Computed values

Si(110) surface with all other sites capped by H, band of the Si-H stretch of SiH bonded to three Si (one mode per cell) at the reacting site before the step SiH3CH3(g) → SiH2CH3* + H* (at two bonded surface atoms (bare Si and bare Si)), 1.3 nm² cell / PBEsol / average interatomic distance in the bonds that stretch 1.507 Å
hydroxylated (101) face of α-cristobalite SiO$_2$ with 4.9 OH nm⁻² present as single silanols, band of the C-C stretch of CH bonded to two C (mixed with the bend of CH bonded to two C; the 2nd highest in wavenumber of 4 such; one mode per cell) at the reacting site after the step O-H* + SiPh(OMe)3 → O-SiPh(OMe)2* + MeOH, 1.6 nm² cell / r²SCAN+rVV10 (remark: the product may have lower forms) / average interatomic distance in the bonds that stretch 1.393 Å / Cartesian force constant of the bonded pair projected onto the bond axis 32.0 eV/Å² / contribution of the assigned motion to the band 75 %